NbLa2NaO6 (R3), neutral La vacancy (V_La) (site 2 of 2), 30-atom cell by DFT-r2SCAN -> calculated largest energy gap near the Fermi level 2.665 eV, calculated energy gap between occupied and unoccupied states 0.233 eV
As3Se4 (R-3m), two-dimensional crystal, 1 layer by rVV10 -> E_vac − E_F 4.64 eV
ZrTeS4 (P2/m), two-dimensional crystal, 3 layers by HISS+SOC -> valence band maximum below the vacuum level 6.43 eV
Cu2C3S3 (P-1) by HSE12s -> electronic density of states near the Fermi level (within about 0.4 eV) 0.145 states/eV per atom
CaNiN (calcium nickel nitride) (P42/mmc), substitutional Cu on the Ni site (Cu_Ni), 1 in 8 by DFT (LDA) (remark: doubtful) -> net μ_spin per cell 0.653 μB
Ti3Al4C6 (R-3m), substitutional Zr on the Ti site (Zr_Ti) (site 2 of 2), 1 in 12 by DFT-HSE06 -> substitutional energy -0.07 eV
Sr2AuBiO6 (C2/m) by DSH -> calculated largest energy gap near the Fermi level 4.157 eV, calculated energy gap between occupied and unoccupied states 4.157 eV
ordered Hf0.75Ti0.25SSe (P-3m1), substitutional Cl on the S site (Cl_S) (site 2 of 2), 1 in 12 by rVV10 -> electronic density of states near the Fermi level (within about 0.4 eV) 0.284 states/eV per atom
Ti2LaBa2O7 (I4/mmm), neutral O vacancy (V_O) (site 3 of 3), 24-atom cell by DFT-PBEsol -> avg. 1NN radial relaxation around the defect (+ outward, − inward) 0.017 angstrom, greatest distance moved by any host atom 0.345 angstrom
Mg2STe (I-42d) by PET-OMat-S (machine-learned potential) -> polycrystalline shear modulus in the Voigt-Reuss-Hill approximation 15.95 GPa, E_VRH 42.77 GPa, elastic stiffness c11 57.34 GPa, elastic stiffness c12 38.62 GPa, elastic stiffness c13 38.32 GPa, elastic stiffness c33 58.05 GPa
SnNiHf4 (P4/mcc) by DFT-r2SCAN -> mean atomic volume 20.1 A^3/atom
PtPdGe (P63mc) by DFT-PBEsol -> enthalpy of formation -0.48 eV atom⁻¹